oxygen vacancy complexed with NH in the vicinity of the SiO2/InGaZnO4 interface (both amorphous, model 2), in the amorphous InGaZnO4, 1.3 Å away from interface 2 by hybrid DFT (HSE06) (remark: one site in one model; shallow levels aren't counted; the passivant doesn't stay bonded at the defect; includes a wider rearrangement of the stack; its depth differs with its charge) => preferred charge state for a Fermi level at the valence band top of amorphous InGaZnO4 4 e, stable charge state at the CBM of amorphous InGaZnO4 0.00 e